When a single Mo adatom on the Co(0001) surface alloy with 25 at.% Mn in the outermost layer is calculated with RPBE (remark: the added element's arrangement is assumed), the minimum adatom–Co distance at the TS of the lowest-barrier hop is 2.25 Å, the height h at the TS of the most favorable hop, above the top atom of the clean surface is 1.36 Å, the Bader charge at the saddle point of the lowest-barrier hop is 0.26 e and the adatom spin moment magnitude (Hirshfeld) at the lowest-barrier hopping saddle point is 1.37 μ_B.